We ran rMS-RPBEl on Cu8Al (space group I4/mmm) and found that its formation energy is -0.10 eV/atom.
We ran DFT-PBEsol on Ti3Ni2Cu (space group P-3m1, no. 164) and found that its DOS within ~0.2 eV of E_F is 1.310 states/eV per atom.